According to DFT-r2SCAN, HfTa2CN2 in #71 has a volume of 11.2 Å³ per atom.
At the r²SCAN+D3(BJ) level, AlGaSe2 in Cm shows a volume of 25.0 Å³ per atom.
According to DFT (LDA), MgY3S in Pm-3m has a volume of 27.0 Å³ per atom.
According to AM05, Y2MoAl3 in #166 has a volume of 19.6 Å³ per atom.
According to DFT-r2SCAN, AgZn2InO4 in #121 (-1% strain applied along the [110] axis) has a volume of 13.7 Å³ per atom.
According to DFT-HSE06, PdAu4Sn in #12 (+2.25% biaxial strain parallel to (010)) has a volume of 18.0 Å³ per atom.
At the DFT-PBEsol level, Pb2Sn2SeS2Te in Cm shows a volume of 27.1 Å³ per atom.
At the DFT (LDA) level, ZrAuZn in #107 shows a volume of 16.9 Å³ per atom.